Formula; Symmetry; System; Functional; Remark; Result; experiment
Y₂In₃GaN₆; P4mm; 5 GPa; r2SCAN; -; volume per atom 12.7 A^3/atom; -
LaTeO; Cmce; -; mBEEF; -; density of states within about 0.4 eV of the Fermi energy 0.176 states/eV per atom; -
ZnCd₃TeSe₃; R3m; -; PBEsol; -; lowest zone-center optical phonon frequency (negative if imaginary) 33.37 cm^-1; -
Cu₄NiAl₅; P4/mmm; -; PET-OMat-S (machine-learned potential); -; lowest zone-center optical phonon frequency (negative if imaginary) 71.79 cm^-1; -
LiS; F-43m; -; r²SCAN+D3(BJ); -; volume per atom 20.0 A^3/atom; -
4H-SnS2; P63mc; +1% uniaxial strain along [11-20]; r2SCAN; -; median ħω of optical transitions 5.939 eV; -
Ni₃In₂Te₂; C2/m; +1% equibiaxial strain in (100); PBEsol+DMFT; -; theoretical band gap 0.00 eV; -
BaYFeNiO₅; P4mm; -; PBEsol+DMFT; -; "largest long-lived d-shell local moment in the paramagnetic state 4.665 μ_B; max. d-shell μ_inst 4.697 μ_B"; -
SrCd₃Au₄; P3m1; -; PET-OMAD-S (machine-learned potential); -; volume per atom 22.2 A^3/atom; -
WMo₅N₃; P3m1; +3% equibiaxial strain in (0001); PBEsol; -; volume per atom 12.1 A^3/atom; -
Zr3Pd2NiAl3; P-62m; -; HSE06; -; density of states within about 0.2 eV of the Fermi energy 0.222 states/eV per atom; -
Cd₃Hg₂S₅; Imm2; +1.5% equibiaxial strain in (001); HSE06; -; volume per atom 26.0 A^3/atom; -
FeMn₂TiO₆; R3; -; HSE06; -; theoretical band gap 0.00 eV; -
TiCr₅Al₂; P-4m2; lattice fixed to that of TiCr₅Ga₂; OFR2; -; density of states within about 0.2 eV of the Fermi energy 0.741 states/eV per atom; -
Ce2Co2PbGeH2; P4mm; -; PBEsol; -; "crystal density 9.190 g/cm3; nearest-neighbor distance averaged over all atoms 2.392 Å; a-axis length 4.094 Å; c lattice constant 7.332 Å; mean bond length between the Pb site and its 4 nearest neighbours 2.593 Å"; -
SrMoCO2; P4/mmm; -; HSE06; -; theoretical band gap 0.00 eV; -
CaRuFeP₂; I-4m2; -; PBEsol; -; density of states within about 0.2 eV of the Fermi energy 0.373 states/eV per atom; -
Co₂O₃; Ia-3; lattice fixed to that of Mn₂O₃; LAK; -; net magnetization 1.02 μB per atom; -
Mn4NiIn5; P4/mmm; -; PBEsol; -; volume per atom 16.1 A^3/atom; -
Mn₃FeZn₁₂; Im-3m; -; PBEsol; -; "density of states within about 0.4 eV of the Fermi energy 0.496 states/eV per atom; spin polarisation near the Fermi level -14.69 %"; -
Cd₃PbTe₄; P-43m; -; r2SCAN; -; incompressibility 36 GPa; -
β-MoB; -; +1.6% strain along [010], no Poisson relaxation; r²SCAN+D3(BJ)-ATM; -; theoretical band gap 0.00 eV; unstrained MoB (β, Cmcm): band gap = 0 eV (metallic, no gap)
Cd₂AlIn₃S₈; R-3m; -; PBEsol; without LO-TO splitting; ω_max(Γ) 361 cm^-1; -
PtNiCu3Al5; P4mm; -; r2SCAN; -; "a-axis length 2.960 Å; c lattice constant 14.79 Å; crystal density 7.422 g/cm3; nearest-neighbor distance averaged over all atoms 2.546 Å"; -